With r2SCAN, we obtain for the La-Ir-Cu-Ga compound La2Ir3CuGa4 (space group P-4m2, tetragonal) an elastic constant (C11) of 153 GPa, an elastic constant (C12) of 110 GPa, an elastic constant (C13) of 121 GPa, an elastic constant (C33) of 164 GPa, an elastic constant (C44) of 32.3 GPa and an elastic constant (C66) of 4.7 GPa. With r2SCAN, we obtain for the Sr-Pd-Ag compound Sr4PdAg (space group C2/c, monoclinic) (remark: elastically unstable) an elastic constant (C44) of 5.9 GPa, an elastic constant (C55) of 10.5 GPa, an elastic constant (C66) of 1.7 GPa, an elastic constant (C15) of 2.3 GPa, an elastic constant (C25) of 1.8 GPa and an elastic constant (C35) of 0.7 GPa. With r2SCAN, we obtain for BaB4O7 (barium tetraborate) (space group Pmn2_1, orthorhombic) an elastic constant (C44) of 114 GPa, an elastic constant (C55) of 141 GPa and an elastic constant (C66) of 146 GPa. Calculations on La4MgSn12 (space group Im-3m) with r2SCAN yield an elastic constant (C11) of 79.8 GPa, an elastic constant (C12) of 46.6 GPa and an elastic constant (C44) of 24.2 GPa. With r2SCAN, we obtain for yttrium magnesium sulfide (Y5MgS6) (space group C2/m, monoclinic) an elastic constant (C11) of 161 GPa, an elastic constant (C12) of 54.1 GPa, an elastic constant (C13) of 70.0 GPa, an elastic constant (C22) of 158 GPa, an elastic constant (C23) of 73.6 GPa and an elastic constant (C33) of 141 GPa. With r2SCAN, we obtain for the La-Y-In compound LaY5In6 (space group Immm, orthorhombic) an elastic constant (C44) of 46.6 GPa, an elastic constant (C55) of 4.8 GPa and an elastic constant (C66) of 46.8 GPa. With r2SCAN, we obtain for NdNiSn (space group Pnma) an elastic constant (C11) of 135 GPa, an elastic constant (C12) of 42.5 GPa, an elastic constant (C13) of 69.1 GPa, an elastic constant (C22) of 140 GPa, an elastic constant (C23) of 82.3 GPa and an elastic constant (C33) of 99.4 GPa. With r²SCAN+rVV10, we obtain for C13H15N3O2 (space group P-1, triclinic) an elastic constant (C11) of 20.3 GPa, an elastic constant (C12) of 7.3 GPa, an elastic constant (C13) of 10.2 GPa, an elastic constant (C22) of 27.4 GPa, an elastic constant (C23) of 12.9 GPa and an elastic constant (C33) of 47.0 GPa. Calculations on the Ca-La-Ir-Al compound CaLaIr2Al (space group Imm2, orthorhombic) with r2SCAN yield an elastic constant (C44) of 23.9 GPa, an elastic constant (C55) of 36.4 GPa and an elastic constant (C66) of 47.1 GPa. With r2SCAN, we obtain for titanium vanadium germanide (Ti4VGe3) (space group I4/mcm, tetragonal) an elastic constant (C11) of 295 GPa, an elastic constant (C12) of 100 GPa, an elastic constant (C13) of 65.6 GPa, an elastic constant (C33) of 260 GPa, an elastic constant (C44) of 62.6 GPa and an elastic constant (C66) of 120 GPa. With r²SCAN+rVV10, we obtain for the Sr-Rh-Bi compound Sr3Rh2Bi4 (space group C2/m, monoclinic) an elastic constant (C44) of 14.0 GPa, an elastic constant (C55) of 15.2 GPa, an elastic constant (C66) of 34.8 GPa, an elastic constant (C15) of 6.7 GPa, an elastic constant (C25) of 5.8 GPa and an elastic constant (C35) of -5.8 GPa. Calculations on sodium cadmium aluminum fluoride (NaCdAlF6) (space group Pnma, orthorhombic) with r2SCAN yield an elastic constant (C11) of 102 GPa, an elastic constant (C12) of 42.5 GPa, an elastic constant (C13) of 52.1 GPa, an elastic constant (C22) of 169 GPa, an elastic constant (C23) of 38.0 GPa and an elastic constant (C33) of 72.4 GPa.